DFT (r2SCAN) gives oxygen vacancy (V_O) close to the interface between amorphous HfO₂ and amorphous Al₂O₃ (site in the amorphous HfO₂ film, 1.7 Å off interface 2, bonds to 1 aluminum and 2 hafnium) (remark: one site in one model; shallow levels aren't counted; includes a wider rearrangement of the stack; the carrier is trapped on other atoms nearby; a lower structure may be missing) an energetically favored charge state with the Fermi level at the top of the valence band of amorphous HfO₂ of 2 e and a stable charge state with the Fermi level at the conduction band minimum of a-HfO₂ of -1 e.

DFT (r2SCAN) predicts that oxygen vacancy (V_O) close to the interface between amorphous HfO₂ and amorphous SiO₂ (a-HfO₂ side, 5.5 Å from interface 1, site with 3 Hf nearest neighbors) (remark: one site in one model; shallow levels aren't counted; a lower structure may be missing) has an energetically favored charge state with the Fermi level at the top of the valence band of amorphous HfO₂ of 2 e and a stable charge state with the Fermi level at the conduction band minimum of a-HfO₂ of 0.00 e.